We ran r2SCAN on an O atom (bonded to 3 In and 1 Zn; 2.99 Å from the defect) at interstitial H (charge -1; as H on metal; nearest metals Zn at 1.7 Å, Zn at 1.8 Å, Zn at 2.8 Å, Zn at 3.0 Å and In at 3.0 Å) in amorphous In-Ga-Zn oxide (In:Ga:Zn = 1:1:2) (remark: not checked against measurements; a learned potential made the glass; usually not the lowest form at this charge; without the cell's charged background, about 0.2 eV higher per unit of positive charge; with the core hole its sign may differ) and found that its initial-state O 1s binding-energy shift (relative to its element's mean in the defect-free film) is -0.27 eV and its initial-state O 1s binding-energy shift (relative to the same atom without the defect) is -0.15 eV. We ran r2SCAN on an O atom (bonded to 2 In and 2 Ga; to 2 In and 1 Ga without the defect; 3.46 Å from the defect) at interstitial H (charge -1; as a hydroxyl; nearest metals Ga at 2.5 Å, In at 2.7 Å, Ga at 2.7 Å, In at 2.9 Å and Ga at 3.1 Å) in amorphous mixed oxide of indium, gallium and zinc in the atomic proportions 3:1:1 (remark: not checked against measurements; a learned potential made the glass; it may ionize in a larger cell; metals trap two of the electrons, and in HSE06 such forms are almost never as stable as charge +1; includes a lasting rearrangement of the glass; without the cell's charged background, about 0.2 eV higher per unit of positive charge; with the core hole its sign may differ) and found that its initial-state O 1s binding-energy shift (relative to its element's mean in the defect-free film) is 0.10 eV and its initial-state O 1s binding-energy shift (relative to the same atom without the defect) is 0.44 eV. When an O atom (bonded to 2 Ga and 2 Zn; to 2 Ga and 1 Zn without the defect; 2.49 Å from the defect) at an O vacancy holding one H (charge -1; as H on metal; the missing O was bonded to 2 Ga and 1 Zn; nearest metals Zn at 1.7 Å, Ga at 1.9 Å, Zn at 2.5 Å, Zn at 3.0 Å and Ga at 3.1 Å) in Ga-Zn-O in the amorphous phase (Ga:Zn at. ratio 1:1) is calculated with r2SCAN (remark: not checked against measurements; a learned potential made the glass; metals trap two of the electrons; includes a lasting rearrangement of the glass; without the cell's charged background, about 0.2 eV higher per unit of positive charge; with the core hole its sign may differ), the initial-state O 1s binding-energy shift (relative to its element's mean in the defect-free film) is 0.29 eV and the initial-state O 1s binding-energy shift (relative to the same atom without the defect) is 0.06 eV. We ran r2SCAN on an O atom (neighbours Ga at 1.83 Å (which has 4 O), Ga at 1.92 Å (5 O), In at 2.14 Å (5 O); 2.6 Å from the defect) at an O vacancy holding one H (charge +1; as H on metal; the missing O was bonded to 1 In and 2 Ga; nearest metals Ga at 2.0 Å, In at 2.1 Å, Ga at 3.0 Å, Ga at 3.1 Å and Ga at 3.6 Å) in In-Ga-O in the amorphous phase (In:Ga at. ratio 1:5) (remark: not checked against measurements; a learned potential made the glass; without the cell's charged background, about 0.2 eV higher per unit of positive charge; with the core hole its sign may differ) and found that its initial-state O 1s binding-energy shift (relative to its element's mean in the defect-free film) is 0.54 eV and its initial-state O 1s binding-energy shift (relative to the same atom without the defect) is 0.55 eV. We ran r2SCAN on an O atom (bonded to 4 In; 3.45 Å from the defect) at interstitial H (charge -1; as a hydroxyl; nearest metals Zn at 2.5 Å, In at 2.6 Å, In at 2.6 Å, In at 2.7 Å and In at 3.1 Å) in In-Zn-O in the amorphous phase (In:Zn at. ratio 5:1) (remark: not checked against measurements; a learned potential made the glass; it may ionize in a larger cell; metals trap two of the electrons, and in HSE06 such forms are almost never as stable as charge +1; includes a lasting rearrangement of the glass; without the cell's charged background, about 0.2 eV higher per unit of positive charge; with the core hole its sign may differ) and found that its initial-state O 1s binding-energy shift (relative to its element's mean in the defect-free film) is 0.29 eV and its initial-state O 1s binding-energy shift (relative to the same atom without the defect) is -0.04 eV. We ran r2SCAN on an O atom (bonded to 1 Ga and 2 Zn; 2.87 Å from the defect) at an O vacancy with one H 2.3 Å away (charge -1; as H on metal; the missing O was bonded to 1 Ga and 3 Zn; the metals nearest to the vacant site are Zn at 1.3 Å, Ga at 1.5 Å, Zn at 2.0 Å, Zn at 2.4 Å and Zn at 3.5 Å) in Ga-Zn-O in the amorphous phase (Ga:Zn at. ratio 1:5) (remark: not checked against measurements; a learned potential made the glass; metals trap two of the electrons, and in HSE06 such forms are almost never as stable as charge +1; without the cell's charged background, about 0.2 eV higher per unit of positive charge; with the core hole its sign may differ) and found that its initial-state O 1s binding-energy shift (relative to its element's mean in the defect-free film) is -0.27 eV and its initial-state O 1s binding-energy shift (relative to the same atom without the defect) is -0.05 eV. When an O atom (bonded to 3 In and 1 Ga; 2.42 Å from the defect) at interstitial H (charge +1; as a hydroxyl; nearest metals In at 2.6 Å, Ga at 2.6 Å, In at 2.7 Å, In at 2.8 Å and In at 3.5 Å) in In-Ga-O in the amorphous phase (In:Ga at. ratio 2:1) is calculated with r2SCAN (remark: not checked against measurements; a learned potential made the glass; without the cell's charged background, about 0.2 eV higher per unit of positive charge; with the core hole its sign may differ), the initial-state O 1s binding-energy shift (relative to its element's mean in the defect-free film) is -0.03 eV and the initial-state O 1s binding-energy shift (relative to the same atom without the defect) is 0.01 eV. We ran r2SCAN on an O atom (bonded to 4 In; to 3 In without the defect; 2.63 Å from the defect) at an O vacancy with one H 2.0 Å away (charge -1; as H on metal; the missing O was bonded to 3 In; the metals nearest to the vacant site are In at 1.7 Å, In at 1.7 Å, In at 2.2 Å, Ga at 3.6 Å and Ga at 3.6 Å) in amorphous In-Ga-Zn oxide (In:Ga:Zn = 3:1:2) (remark: not checked against measurements; a learned potential made the glass; metals trap two of the electrons, and in HSE06 such forms are almost never as stable as charge +1; without the cell's charged background, about 0.2 eV higher per unit of positive charge; with the core hole its sign may differ) and found that its initial-state O 1s binding-energy shift (relative to its element's mean in the defect-free film) is 0.18 eV and its initial-state O 1s binding-energy shift (relative to the same atom without the defect) is 0.16 eV. When an O atom (bonded to 1 In and 3 Zn; 2.71 Å from the defect) at interstitial H (charge +1; as a hydroxyl; nearest metals Zn at 2.5 Å, In at 2.6 Å, Zn at 2.6 Å, Zn at 2.6 Å and In at 3.0 Å) in In-Zn-O in the amorphous phase (In:Zn at. ratio 1:2) is calculated with r2SCAN (remark: not checked against measurements; a learned potential made the glass; includes a lasting rearrangement of the glass; without the cell's charged background, about 0.2 eV higher per unit of positive charge; with the core hole its sign may differ), the initial-state O 1s binding-energy shift (relative to its element's mean in the defect-free film) is 0.07 eV and the initial-state O 1s binding-energy shift (relative to the same atom without the defect) is -0.20 eV. We ran r2SCAN on an O atom (bonded to 3 In and 1 Zn; 3.24 Å from the defect) at interstitial H (charge +1; as a hydroxyl; nearest metals In at 2.6 Å, In at 2.6 Å, Zn at 2.7 Å, Zn at 2.7 Å and In at 3.0 Å) in amorphous mixed oxide of indium, gallium and zinc in the atomic proportions 5:1:6 (remark: not checked against measurements; a learned potential made the glass; without the cell's charged background, about 0.2 eV higher per unit of positive charge; with the core hole its sign may differ) and found that its initial-state O 1s binding-energy shift (relative to its element's mean in the defect-free film) is 0.02 eV and its initial-state O 1s binding-energy shift (relative to the same atom without the defect) is 0.07 eV. When an O atom (bonded to 2 In and 2 Zn; 3.15 Å from the defect) at an O vacancy with one H 2.3 Å away (charge -1; as H on metal; the missing O was bonded to 2 In and 1 Zn; the metals nearest to the vacant site are In at 1.6 Å, In at 1.8 Å, Zn at 2.3 Å, Zn at 2.8 Å and Zn at 3.3 Å) in amorphous mixed oxide of indium, gallium and zinc in the atomic proportions 2:1:2 is calculated with r2SCAN (remark: not checked against measurements; a learned potential made the glass; metals trap two of the electrons, and in HSE06 such forms are almost never as stable as charge +1; without the cell's charged background, about 0.2 eV higher per unit of positive charge; with the core hole its sign may differ), the initial-state O 1s binding-energy shift (relative to its element's mean in the defect-free film) is -0.18 eV and the initial-state O 1s binding-energy shift (relative to the same atom without the defect) is 0.11 eV. When an O atom (bonded to 2 Ga and 1 Zn; 2.48 Å from the defect) at an O vacancy with one H 4.3 Å away (charge +1; as H on metal; the missing O was bonded to 3 Ga and 1 Zn; the metals nearest to the vacant site are Ga at 2.1 Å, Zn at 2.2 Å, Ga at 2.4 Å, Ga at 2.5 Å and Ga at 3.1 Å) in low-density a-InGaZnO4 (ρ = 5.53 g/cm³) is calculated with r2SCAN (remark: not checked against measurements; a learned potential made the glass; the structure isn't a minimum in HSE06; without the cell's charged background, about 0.2 eV higher per unit of positive charge; with the core hole its sign may differ), the initial-state O 1s binding-energy shift (relative to its element's mean in the defect-free film) is 0.32 eV and the initial-state O 1s binding-energy shift (relative to the same atom without the defect) is 0.50 eV. We ran r2SCAN on an O atom (bonded to 2 In and 2 Zn; 3.11 Å from the defect) at interstitial H (charge -1; as H on metal; nearest metals Zn at 1.6 Å, In at 1.9 Å, Zn at 2.2 Å, Zn at 3.1 Å and In at 3.2 Å) in In-Zn-O in the amorphous phase (In:Zn at. ratio 1:5) (remark: not checked against measurements; a learned potential made the glass; usually not the lowest form at this charge; includes a lasting rearrangement of the glass; without the cell's charged background, about 0.2 eV higher per unit of positive charge; with the core hole its sign may differ) and found that its initial-state O 1s binding-energy shift (relative to its element's mean in the defect-free film) is 0.12 eV and its initial-state O 1s binding-energy shift (relative to the same atom without the defect) is 0.00 eV. When an O atom (bonded to 2 In and 1 Ga; 3.13 Å from the defect) at an O vacancy holding two H (charge +2; as one H on metal and a hydroxyl; the missing O was bonded to 3 Ga; nearest metals Ga at 2.0 Å, Ga at 2.1 Å, Ga at 2.3 Å, Ga at 2.8 Å and Ga at 3.1 Å) in In-Ga-O in the amorphous phase (In:Ga at. ratio 1:2) is calculated with r2SCAN (remark: not checked against measurements; a learned potential made the glass; without the cell's charged background, about 0.2 eV higher per unit of positive charge; with the core hole its sign may differ), the initial-state O 1s binding-energy shift (relative to its element's mean in the defect-free film) is -0.07 eV and the initial-state O 1s binding-energy shift (relative to the same atom without the defect) is 0.06 eV. We ran r2SCAN on an O atom (bonded to 2 Ga and 1 Zn; 2.68 Å from the defect) at an O vacancy holding one H (charge +1; as H on metal; the missing O was bonded to 1 Ga and 3 Zn; nearest metals Zn at 1.6 Å, Ga at 2.3 Å, Zn at 2.5 Å, Ga at 3.0 Å and Zn at 3.2 Å) in amorphous mixed oxide of indium, gallium and zinc in the atomic proportions 1:3:6 (remark: not checked against measurements; a learned potential made the glass; without the cell's charged background, about 0.2 eV higher per unit of positive charge; with the core hole its sign may differ) and found that its initial-state O 1s binding-energy shift (relative to its element's mean in the defect-free film) is 0.50 eV and its initial-state O 1s binding-energy shift (relative to the same atom without the defect) is -0.04 eV. We ran r2SCAN on an O atom (bonded to 2 Ga and 1 Zn; 2.80 Å from the defect) at an O vacancy with one H 3.9 Å away (charge -1; as H on metal; the missing O was bonded to 2 Ga and 1 Zn; the metals nearest to the vacant site are Ga at 1.3 Å, Ga at 2.1 Å, In at 2.1 Å, Ga at 3.3 Å and Ga at 3.4 Å) in amorphous mixed oxide of indium, gallium and zinc in the atomic proportions 1:2:1 (remark: not checked against measurements; a learned potential made the glass; metals trap two of the electrons, and in HSE06 such forms are almost never as stable as charge +1; without the cell's charged background, about 0.2 eV higher per unit of positive charge; with the core hole its sign may differ) and found that its initial-state O 1s binding-energy shift (relative to its element's mean in the defect-free film) is -0.17 eV and its initial-state O 1s binding-energy shift (relative to the same atom without the defect) is -0.05 eV. When an O atom (bonded to 3 In and 1 Zn; 3.79 Å from the defect) at interstitial H (charge -1; as H on metal; nearest metals In at 1.8 Å, In at 1.9 Å, In at 3.0 Å, In at 3.4 Å and Zn at 3.7 Å) in In-Zn-O in the amorphous phase (In:Zn at. ratio 2:1) is calculated with r2SCAN (remark: not checked against measurements; a learned potential made the glass; usually not the lowest form at this charge; includes a lasting rearrangement of the glass; without the cell's charged background, about 0.2 eV higher per unit of positive charge; with the core hole its sign may differ), the initial-state O 1s binding-energy shift (relative to its element's mean in the defect-free film) is -0.14 eV and the initial-state O 1s binding-energy shift (relative to the same atom without the defect) is 0.12 eV. We ran r2SCAN on an O atom (bonded to 1 In, 1 Ga and 1 Zn; 2.88 Å from the defect) at an O vacancy holding one H (charge -1; as H on metal; the missing O was bonded to 1 In, 2 Ga and 1 Zn; nearest metals Ga at 1.6 Å, Ga at 1.8 Å, Zn at 2.5 Å, In at 2.8 Å and Ga at 3.3 Å) in amorphous mixed oxide of indium, gallium and zinc in the atomic proportions 2:3:1 (remark: not checked against measurements; a learned potential made the glass; metals trap two of the electrons, and in HSE06 such forms are almost never as stable as charge +1; without the cell's charged background, about 0.2 eV higher per unit of positive charge; with the core hole its sign may differ) and found that its initial-state O 1s binding-energy shift (relative to its element's mean in the defect-free film) is -0.25 eV and its initial-state O 1s binding-energy shift (relative to the same atom without the defect) is -0.16 eV. When an O atom (bonded to 1 In, 1 Ga and 2 Zn; 3.61 Å from the defect) at interstitial H (charge -1; as H on metal; nearest metals In at 1.8 Å, Zn at 2.4 Å, Zn at 2.5 Å, In at 2.8 Å and Zn at 3.0 Å) in amorphous mixed oxide of indium, gallium and zinc in the atomic proportions 2:1:3 is calculated with r2SCAN (remark: not checked against measurements; a learned potential made the glass; usually not the lowest form at this charge; without the cell's charged background, about 0.2 eV higher per unit of positive charge; with the core hole its sign may differ), the initial-state O 1s binding-energy shift (relative to its element's mean in the defect-free film) is 0.75 eV and the initial-state O 1s binding-energy shift (relative to the same atom without the defect) is 0.03 eV. We ran r2SCAN on an O atom (neighbours Zn at 1.92 Å (which has 4 O), Zn at 1.98 Å (4 O), In at 2.12 Å (5 O), In at 2.53 Å (5 O); 2.38 Å from the defect) at an O vacancy with one H 4.1 Å away (charge -1; as H on metal; the missing O was bonded to 2 In and 2 Zn; the metals nearest to the vacant site are Zn at 1.6 Å, In at 1.8 Å, In at 2.5 Å, In at 3.1 Å and Zn at 3.3 Å) in amorphous In-Zn oxide (In:Zn = 1:1) (remark: not checked against measurements; a learned potential made the glass; metals trap two of the electrons, and in HSE06 such forms are almost never as stable as charge +1; without the cell's charged background, about 0.2 eV higher per unit of positive charge; with the core hole its sign may differ) and found that its initial-state O 1s binding-energy shift (relative to its element's mean in the defect-free film) is -0.55 eV and its initial-state O 1s binding-energy shift (relative to the same atom without the defect) is -0.47 eV. When an O atom (bonded to 3 Ga; 3.72 Å from the defect) at an O vacancy with one H 3.7 Å away (charge -1; as H on metal; the missing O was bonded to 1 In and 2 Ga; the metals nearest to the vacant site are In at 1.5 Å, In at 2.0 Å, In at 2.4 Å, In at 3.3 Å and Ga at 3.3 Å) in amorphous In-Ga oxide (In:Ga = 1:1) is calculated with r2SCAN (remark: not checked against measurements; a learned potential made the glass; it may ionize in a larger cell; metals trap two of the electrons, and in HSE06 such forms are almost never as stable as charge +1; without the cell's charged background, about 0.2 eV higher per unit of positive charge; with the core hole its sign may differ), the initial-state O 1s binding-energy shift (relative to its element's mean in the defect-free film) is 0.13 eV and the initial-state O 1s binding-energy shift (relative to the same atom without the defect) is 0.02 eV. We ran r2SCAN on an O atom (bonded to 1 In and 3 Ga; 3.32 Å from the defect) at interstitial H (charge +1; as a hydroxyl; nearest metals Zn at 2.5 Å, Ga at 2.5 Å, Ga at 2.6 Å, Zn at 2.6 Å and Ga at 2.7 Å) in amorphous mixed oxide of indium, gallium and zinc in the atomic proportions 1:4:1 (remark: not checked against measurements; a learned potential made the glass; without the cell's charged background, about 0.2 eV higher per unit of positive charge; with the core hole its sign may differ) and found that its initial-state O 1s binding-energy shift (relative to its element's mean in the defect-free film) is -0.21 eV and its initial-state O 1s binding-energy shift (relative to the same atom without the defect) is -0.10 eV. When an O atom (bonded to 1 In and 3 Zn; 3.27 Å from the defect) at interstitial H (charge +1; as a hydroxyl; nearest metals Zn at 2.2 Å, Zn at 2.3 Å, Zn at 2.5 Å, Zn at 2.7 Å and Zn at 2.7 Å) in In-Zn-O in the amorphous phase (In:Zn at. ratio 1:3) is calculated with r2SCAN (remark: not checked against measurements; a learned potential made the glass; without the cell's charged background, about 0.2 eV higher per unit of positive charge; with the core hole its sign may differ), the initial-state O 1s binding-energy shift (relative to its element's mean in the defect-free film) is 0.48 eV and the initial-state O 1s binding-energy shift (relative to the same atom without the defect) is 0.04 eV. When an O atom (neighbours Ga at 1.86 Å (which has 4 O), In at 2.03 Å (5 O), In at 2.10 Å (6 O)) in amorphous In-Ga-Zn oxide (In:Ga:Zn = 10:1:1) (defect-free, quenched sample 7) is calculated with r2SCAN (remark: not checked against measurements; a learned potential made the glass), the initial-state O 1s binding-energy shift (relative to its element's mean in the defect-free film) is -0.03 eV.